HSE06 hybrid DFT gives TiN(001)/InP(001) heterojunction with S replacing P at the interface (2D concentration of 1.43×10¹⁴ atoms per cm²) (remark: an idealized interface; the same calculation in r2SCAN failed its lab check on Si and Ge) an energy difference ΔE (P site in the bulk-like region of InP minus main interfacial site) of 1.44 eV, an energy of the impurity replacing P in the third atomic layer of InP with respect to the main interface site of 0.82 eV and an energy of the P-site substitutional defect in the first atomic layer on the InP side, relative to the primary interface site of 0.00 eV.

r2SCAN meta-GGA gives Se_Ge or Se_Si at the Si₀.₅Ge₀.₅/Si(111) interface (2D concentration of 1.95×10¹⁴ atoms per cm²) (remark: the alloy is an ordered stand-in) an energy on the substitutional site in the interior of Si relative to the main interface site of -0.01 eV, an energy change on moving the solute from the main interface site to a substitutional site in the 6th Si atomic layer of -0.01 eV, a substitutional impurity energy in the third atomic plane of silicon, referenced to the principal interface site of 0.00 eV, an energy difference ΔE for Si-site substitution in the first Si atomic layer, measured from the main interface site of 0.02 eV, an energy difference ΔE (Si site in the bulk-like region of Si₀.₅Ge₀.₅ minus main interfacial site) of 0.12 eV and an energy difference ΔE (Ge site in the bulk-like region of Si₀.₅Ge₀.₅ minus main interfacial site) of 0.02 eV.

r2SCAN meta-GGA gives H (interstitial) at the boundary between the GaAs layer and the underlying Ge(001) (2D concentration of 1.55×10¹⁴ atoms per cm²) (remark: another sort of site lies lower) an interstitial site energy in the bulk-like region of Ge, referenced to the main interfacial site of 0.12 eV, an interfacial interstitial energy relative to the main interface site of 0.00 eV and a ΔE (main interface site → interstitial site in bulk GaAs) of 0.42 eV.

r2SCAN meta-GGA predicts that the Na interstitial at the interface between the Si layer and the underlying Si₀.₇₅Ge₀.₂₅(001) (2D concentration of 1.66×10¹⁴ atoms per cm²) (remark: the alloy is an ordered stand-in) has a ΔE (main interface site → interstitial site in bulk Si₀.₇₅Ge₀.₂₅) of -0.01 eV, an interfacial interstitial energy relative to the main interface site of 0.00 eV and an interstitial site energy in the bulk-like region of Si, referenced to the main interfacial site of 0.15 eV.